{"compound": "half-Heusler LiMgSb", "system": "Hᵢ", "method": "r2SCAN, against HSE06's band edges", "donor ionization energy ΔE_D from the conduction band edge [eV]": 0.87, "acceptor level above the VBM [eV]": 0.80, "min(E_T − E_V, E_C − E_T) for the deepest defect level [eV]": 0.80}